Simulation summary

At the r2SCAN meta-GGA level, Bi<sub>4</sub>Ti<sub>3</sub>O<sub>12</sub> in Cc shows a highest polar LO phonon frequency of 876 1/cm. At the r2SCAN meta-GGA level, Li<sub>2</sub>B<sub>2</sub>Se<sub>5</sub> in C2/c shows a highest polar LO phonon frequency of 642 1/cm. At the r2SCAN and r2SCAN+rVV10 level, WMo<sub>2</sub>Se<sub>6</sub> in P-6m2 shows a highest polar LO phonon frequency of 355 1/cm. At the r2SCAN and r2SCAN+rVV10 level, Ag2TeSeS2 in Cc, monoclinic shows a highest polar LO phonon frequency of 353 1/cm.